Compound, Space group, Theory, ΔEf [eV per atom], experiment
Rb16K7CuRh8Cl48, Cm, DFT (PBEsol), -1.48, -
Bi2FeAlO6, Pc, DFT (r2SCAN), -1.87, -
Gd2MoO6, C2/c, r2SCANh, -3.14, -
ZnSnBiSb, R3m, r2SCAN+rVV10, 0.04, -
La8Ir24Al15Si, Cmm2, DFT (r2SCAN), -0.93, -
ScInS3, P-1, r2SCAN+rVV10, -1.42, -
BaSiF6, F-43m, DFT (r2SCAN), -3.79, BaSiF6 (R-3m): formation enthalpy -2894 kJ/mol (298 K)
sulvanite Cu3NbTe4, -, r2SCAN+rVV10, -0.33, -
Cs4MgBr6, R-3c, r2SCAN+rVV10, -1.97, -
Ti4MnRu3, P4/mmm, DFT (r2SCAN), -0.66, -
SrAlSi5O2N7, P1, DFT (r2SCAN), -1.75, -
ZnAu2O4, I41/amd, DFT (PBEsol), -0.45, -